First-principles data

Ru segregated at the Σ3 (111)[1-10] symmetric tilt grain boundary in fcc Ir, Γ = 1/0.77 atoms/nm² by RPBE (remark: only its sign in r2SCAN was checked against measurements) => Rice-Wang change in the work of separation per solute atom (negative if embrittling) (solute at its most stable site on either fracture surface) -0.05 eV
SiF3-SiF3/OH⁻ etch reaction (silicon cluster model, Si-Si bond breaking, aqueous), 3 extra explicit H2O, [etchant] = 1 M, associative pathway by LC-ωPBE-D3(BJ)/SMD//B3LYP-D4 (remark: this method missed its lab check; the vibrations don't confirm a saddle) => Gibbs energy of the third transition state relative to the separated reactants (Si-O forms, 25 °C) -52.9 kJ/mol
sphalerite-type CdTe, As substitutional on Cd by DD-RSH-CAM (remark: a lower state may be missing; a further charge may be stable) => highest stable charge 1 e, lowest stable charge -1 e
Co on the Si site at the tetragonal WSi2(110)/Si-terminated 3C-SiC(111) coincidence interface, solute coverage 1 atom per 0.71 nm², 4:9 coincidence cell, 0.2° rotation, SiC strained -1.7% and -2.5% by PBEsol (remark: the same calculation in r2SCAN missed its lab check; an idealized interface, with no sites tried inside the SiC; includes a transfer of charge that parted faces wouldn't have) => Rice-Wang change in the work of separation per solute atom (negative if embrittling) (solute on the SiC fracture surface) 1.45 eV
Rh (space group No. 225), free-standing wire, 1.67 nm across and running along [110],, 43-atom repeat unit by r²SCAN (remark: magnetic here, unlike the bulk, perhaps spuriously) => mean change in bond length on relaxing from the ideal cut -0.8 %, largest distance between nuclei across the wire 15.9 Å
amorphous In-Ga-Zn oxide (In:Ga:Zn = 10:1:1), In atom (bonded to 5 O; to 6 O without the defect; 3.90 Å from the defect) at interstitial H (charge -1; as a hydroxyl; nearest metals In at 2.5 Å, In at 2.7 Å, In at 2.8 Å, Ga at 2.8 Å and Ga at 2.9 Å) by r²SCAN (remark: not checked against measurements; a learned potential made the glass; it may ionize in a larger cell; metals trap two of the electrons, and in HSE06 such forms are almost never as stable as charge +1; without the cell's charged background, about 0.2 eV higher per unit of positive charge; with the core hole its sign may differ) => initial-state In 1s binding-energy shift (relative to its element's mean in the defect-free film) 0.21 eV, initial-state In 1s binding-energy shift (relative to the same atom without the defect) 0.30 eV
C (space group No. 227), Zn at a substitutional site, charge 0, spin 1, about C2v symmetry, nucleus: C with 4 C at 1.50 to 1.56 Å, 1.5 Å from the atom with the most spin, mean of 2 alike by PBEsol on HSE06 geometries => isotropic ¹³C hyperfine coupling a -3.83 MHz, axial ¹³C hyperfine coupling b (A∥ = a + 2b) 1.36 MHz, net spin on the atom (in its Voronoi cell) 0.019 electrons
amorphous phase of In-Ga-Zn-O with 1:3:2 cation stoichiometry, O atom (bonded to 1 Ga and 2 Zn at 1.85 to 1.95 Å), quenched structure 8, no defects by r²SCAN with semicore states (remark: such values missed their lab check; a learned potential made the glass) => quadrupole coupling C_Q of ¹⁷O 4.49 MHz
a free-standing (001) film of 6 cation layers cut from monoclinic (P21/c) Hf0.5Zr0.5O2, Hf and Zr in alternate planes, 2×1 cell, bare, doped with 1 Ti for Hf per 53 Å² cell, dopants in the outermost cation layer at the face with the lower vacuum level before doping by r²SCAN on r²SCAN+rVV10 geometries (remark: not checked against measurements; includes a lasting rearrangement of the host) => solution energy (taking up rutile TiO2 and giving off monoclinic HfO2) -0.570 eV per Ti, change on doping in the vacuum-level step (face with the higher vacuum level before doping minus face with the lower vacuum level before doping) -0.36 eV
amorphous phase of In-Ga-Zn-O with 1:1:4 cation stoichiometry, In atom (bonded to 5 O; 3.83 Å from the defect) at an O vacancy with one H 3.6 Å away (charge -1; as H on metal; the missing O was bonded to 2 In and 2 Zn; the metals nearest to the vacant site are In at 1.8 Å, In at 2.1 Å, Zn at 2.3 Å, Zn at 2.4 Å and In at 3.5 Å) by LAK on r²SCAN geometries (remark: such values missed their lab check, which had only other elements; a learned potential made the glass; it may ionize in a larger cell; metals trap two of the electrons, and in HSE06 such forms are almost never as stable as charge +1) => quadrupole coupling C_Q of ¹¹⁵In -198 MHz
wurtzite AlN, Co interstitial defect, q = +1, S = 2/2, n_def = 1×10²⁰ cm⁻³, without phonon–carrier scattering, orientational average by HSE06 (partly with r²SCAN force constants) + T-matrix and Boltzmann transport (remark: the same calculation in r2SCAN missed its lab check on dopants that give free carriers; the defect's scattering is probably a little low; leaves out scattering by the defect's spin or reorientation) => reduction of the lattice thermal conductivity at 300 K 54 %, added thermal resistivity at 300 K 3.5 m K/kW
zincite (ZnO), Se substitutional on O, μ_tot(q = +1) = 1 μB, μ_tot(q = 0) = 0 μB by DD-r²SCAN + one-dimensional multiphonon theory with HSE06 coupling (remark: the carrier changes its orbital on the way; from an extrapolated curve; such values missed their lab check badly, and real capture can be far faster) => direct multiphonon capture cross-section at 300 K (hole capture at charge 0) 5.2e-15 cm²
borophosphosilicate glass with three B and two P to 14 Si (modelled as Si28B6P4O75), reaction P-O + CH3OH → P-OCH3 + H-O of one molecule with one P-O bond, at one 1.57 Å bond picked as typical, with the attacked P bonded to 4 O, and the leaving O to 1 P and 1 Si at an angle of 123° to the bond by PBE0-D3(BJ) on r²SCAN+rVV10 geometries (remark: not checked against measurements; the glass is a bond-switching model) => energy of the molecule beside the bond before it reacts (relative to the free gas and the empty glass) -0.56 eV
[Ge(C2H2O3)(OH)4]2− in water, octahedral, singlet, ligand bound by 1 alcohol O and 1 carboxyl O; ligand, in any protonation state: glycolate by ωB97M-V/SMD//B3LYP-D4 with no outer waters => HOMO energy -9.348 eV, LUMO energy (may be a diffuse state) 0.897 eV, continuum solvation energy -863.7 kJ/mol, dipole moment (about the center of mass) 4.13 D
[Zn(C2H3O2)3(H2O)3]- in aqueous media, octahedral, singlet, ligand bound by 3 carboxyl O; ligand, in any protonation state: acetate by B3LYP-D4/C-PCM with no outer waters => O-H bond length of the most positive H 0.970 Å, zero-point energy 595.8 kJ/mol, coordination number of Zn 6
amorphous Ga-Zn oxide (Ga:Zn = 1:2), 24 Ga atoms, defect-free, quenched sample 6 by r²SCAN (remark: not checked against measurements; a learned potential made the glass) => mean initial-state Ga 1s binding-energy shift (of the 20 bonded to 4 O, relative to the mean of all) -0.01 eV, mean initial-state Ga 1s binding-energy shift (of the 4 bonded to 5 O, relative to the mean of all) 0.06 eV
alpha-GaN, Li–Mn complex (Li_Ga–Mn_Ga), charge +1, spin 1/2, about Cs symmetry, nucleus: Ga with 4 N at 1.92 to 1.96 Å, 6.12 Å from the atom with the most spin, mean of 2 alike by r²SCAN on HSE06 geometries (remark: the ground state is unsure; may not be the lowest state of this charge; may be spin-contaminated) => quadrupole coupling eQVzz/h of ⁶⁹Ga 14.5 MHz, net spin on the atom (in its Voronoi cell) 0.007 electrons
amorphous In-Ga-Zn oxide (In:Ga:Zn = 4:1:1), O vacancy holding one H (charge +1) by r²SCAN (remark: not checked against measurements; a learned potential made the glass; with the core hole its sign may differ; some sites include a lasting rearrangement of the glass) => scatter (1σ) of the initial-state O 1s binding-energy shift (among 21 sites, each averaged over the O within 4 Å of the defect, relative to the same atoms without it) 0.07 eV
the reaction SiH2Cl2* → SiHCl2* + H* on Si-terminated TaSi2(10-12) precovered with 6.5 I per nm², 1.53 nm² cell by rev-vdW-DF2 (remark: this method missed its lab check on clean surfaces' barriers; the barrier may be too high, as the path starts above the reactants' lowest state; the layer rearranges into a higher form than its reference, and a lower one may exist; the search may have missed a lower arrangement of the layer; it binds differently on the clean surface) => energy of the transition state less that on the clean surface, both relative to the gas 3.16 eV
rhombohedral LaAlO3, Bi substitutional on Al, μ_tot(q = +2) = 0 μB, μ_tot(q = +1) = 1 μB by HSE06 (remark: one charge is never the lowest (negative U); such energies were too low in their lab check) => vertical emission energy if radiative (electron capture at charge +2) 1.00 eV, vertical photoionization energy (electron release from charge +1) 3.70 eV, vertical emission energy if radiative (hole capture at charge +1) 1.76 eV, vertical photoionization energy (hole release from charge +2) 4.46 eV
the gas-phase protolysis SiH(N(CH3)2)3 + CH3OH → Si(N(CH3)2)3(OCH3) + H2 by ωB97X-D3(BJ) => Si-O distance (new bond in the first product) 1.65 Å, Si-O Mayer bond order (new bond in the first product) 1.16, Hirshfeld charge on the Si in the first product 0.48 e, H-H distance (new bond in the second product) 0.76 Å, H-H Mayer bond order (new bond in the second product) 1.00
amorphous GeS2, one NH3 molecule, at one cell's bottleneck, centred 2.59 Å from the nearest atom of the undisturbed glass, closest contact H to S 2.41 Å by r²SCAN+rVV10 (remark: not checked against measurements; a learned potential made the glass; one of the path's saddles is unconfirmed, so the barrier may be too low; a lower path may be missing) => barrier to permeation (highest point of the easiest path through the glass, relative to the free gas) 0.07 eV, barrier to diffusion (highest point of the easiest path through the glass, relative to the lowest site) 1.02 eV, zero-point correction to the barrier to permeation 0.07 eV
oxygen interstitial in low-density a-InGaZnO4 with a density of 5.24 g cm⁻³, site hosting a peroxide anion at net defect charge 0, cation–O distances 1.89 Å (Ga) and 2.11 Å (Zn) for one atom, 1.93 Å (Ga) and 2.18 Å (Zn) for the other by DD-PBE0 (remark: a learned potential made the glass; not checked against measurements, and a related check on crystals missed; a single hole may be bound too weakly; one site in one model; includes a lasting rearrangement of the glass; a lower form of another sort isn't counted) => transition level below conduction band (-1/-2) 2.50 eV, transition level above valence band (-1/-2) 1.24 eV
CO adsorbed on the hydroxylated monoclinic ZrO2 (001) surface (7.5 bridging OH/nm²), non-dissociative adsorption, θ = 0.93 nm⁻² by r²SCAN+rVV10 => deformation energy of the surface 0.14 eV, deformation energy of the adsorbate 0.00 eV, interaction energy of the deformed adsorbate and surface -0.55 eV, nonlocal dispersion term of the adsorption energy -0.15 eV, zero-point energy change on adsorption 0.05 eV, highest harmonic wavenumber of the adsorbate 2206 cm-1